Crystal  System  Method  Remark  Coverage-induced shift of the transition-state energy from its clean-surface value, both relative to the gas phase [eV]
reaction Ru(cymene)(tmm)* → Ru(cymene)* + tmm* on Ru(0001) precovered with 7.5 NH per nm²  1.59 nm² cell, cymene: p-cymene, tmm: trimethylenemethane  r2SCAN+rVV10//rev-vdW-DF2  the same calculation in rev-vdW-DF2 missed its lab check on clean surfaces' barriers; the layer has a lower arrangement that the search missed; the layer rearranges into a lower form than its reference; the clean surface's value is doubtful; only an estimate, as no saddle converged; it binds differently on the clean surface  2.25
the reaction Rh(CH2CHCH2)3* + O* → Rh(CH2CHCH2)2* + CH2CH(CH2)O* on Rh(211) precovered with 7.9 O per nm²  1.78 nm² cell  r2SCAN+rVV10//rev-vdW-DF2  the same calculation in rev-vdW-DF2 missed its lab check on clean surfaces' barriers; the barrier may be far too high, as the path may not begin at the reactant's lowest pose; the surface itself rearranges; the layer rearranges into a higher form than its reference, and a lower one may exist; only an estimate, as no saddle converged; the slab's lower magnetic state isn't used; it binds differently on the clean surface; the clean surface's cell may differ in width; the clean surface's value is doubtful  4.46